Compound; System; Method; Remark; Outward E_kin of O after escape (estimate for 13.32 eV recoil) [eV]; Outward E_kin of O after escape (estimate for 14.51 eV recoil) [eV]
rearranged form of amorphous HfO2 with F; recoil ejection of O from the surface, kick along the outward normal to the O atom, which has 2 O-Hf bonds to the surface and lies 2.49 Å below the highest atom, 1.19 nm² cell at 0 K; r²SCAN molecular dynamics; "not checked against measurements; a learned potential made the glass"; 1.40; 2.72